crystal & symmetry & system & functional & remark & result \\
\hline
LaRu$_2$P$_2$ & No. 139 & (101) face, P termination above Ru & r2SCAN & - & surface energy 1.63 J m⁻² \\
w-aluminum nitride & - & S–B defect pair (SN–BAl) & HSE06 & - & metastable (+1/0) thermodynamic transition level above the valence band edge 5.15 eV; metastable (+1/0) thermodynamic transition level below the conduction band edge 0.44 eV; metastable (0/-1) thermodynamic transition level above the valence band edge 5.10 eV; metastable (0/-1) thermodynamic transition level below the conduction band edge 0.50 eV \\
Mn$_6$N & No. 12 & (001) face, 3 Mn termination above 3 Mn & r2SCAN & - & WF 4.50 eV \\
3C-SiC & F-43m & N on C's site next to a vacancy of C & HSE06 & - & defect magnetic moment μ in the q = +3 state 0 μ_B; defect magnetic moment μ in the q = +2 state 1 μ_B; defect magnetic moment μ in the q = +1 state 0 μ_B; defect magnetic moment μ in the q = 0 state 1 μ_B; defect magnetic moment μ in the q = -1 state 0 μ_B \\
CdZn$_7$Se$_8$ & No. 216 & (110) face, CdZn$_3$Se$_4$ termination above Se, from the bulk band edges & HSE06 & - & E$_{vac}$ − E$_{VBM}$ 6.24 eV \\
Y$_3$ScAl$_4$ & No. 123 & (001) face, Y termination above Al, Y, Al and Y and, on the other side, Al termination above Sc & r2SCAN & - & average surface energy 1.42 J m⁻²; mean tensile surface stress τ (in-plane average) 1.4 N/m \\
HfO2 & Pca21 & Mg on Hf's site next to Si on Hf's site & HSE06 & the host may rearrange around Mg_Hf–Si_Hf(0); the host may rearrange around Mg_Hf(0) & E$_{bind}$ (positive = bound) for neutral pair from neutral constituents 1.66 eV \\
L12 NiPt3 & Pm-3m & (100) surface, ending in 2 Pt over NiPt and, on the other side, ending in NiPt over 2 Pt & r2SCAN & - & average surface energy 2.24 J m⁻²; mean tensile surface stress τ (in-plane average) 3.1 N/m \\
HfZrO4 & Pc & Ta on Hf's site next to Y on Hf's site, an ordered alloy & PBE0 & some electrons of Ta_Hf–Y_Hf(-4) may be the host's own; some electrons of Ta_Hf–Y_Hf(-5) may be the host's own; Ta_Hf–Y_Hf(-5) may not be converged & (-4/-5) thermodynamic transition level above the valence band edge 5.91 eV \\
Tl$_2$Zn(SO$_4$)$_2$·6H$_2$O & No. 14 & (100) face, O termination above O and TlH, from the bulk band edges & r2SCAN & - & conduction band minimum below the vacuum level 1.91 eV \\
tantalum diarsenide (TaAs$_2$) & No. 12 & (10$\bar{1}$) face, As termination above As and Ta & r2SCAN & - & vertical relaxation of surface arsenic (negative towards the centre of the slab) -0.07 angstrom \\
rutile tin dioxide & No. 136 & N–Al defect pair (NO–AlSn) & HSE06 & Al_Sn–N_O(+3) has rearranged away from the named sites & defect magnetic moment μ in the q = +3 state 1 μ_B \\
α-quartz germanium dioxide & - & interstitial B ($\mathrm{B_{i}}$) diffusion, q = +1 & HSE06 & this method missed its lab check & barrier to long-range migration in 3D 2.89 eV \\
BaSi$_2$P$_2$ & No. 105 & missing P atom (VP), in the growth that favours it most & r2SCAN with HSE06 band edges & - & formation energy at the VBM for charge state +3 1.82 eV; formation energy at the VBM for charge state +2 1.57 eV; formation energy at the VBM for charge state +1 1.31 eV; formation energy at the VBM for charge state 0 1.88 eV; formation energy at the VBM for charge state -1 2.74 eV \\
Ag2GeO3 & P212121 & (011) surface, ending in half a plane of Ag over Ag & r2SCAN & - & surface energy 0.68 J m⁻² \\
omega-phase zirconium & - & (10$\bar{1}$0) face, half a layer of Zr termination above Zr & r2SCAN & - & vertical relaxation of surface zirconium (negative towards the centre of the slab) -0.38 angstrom \\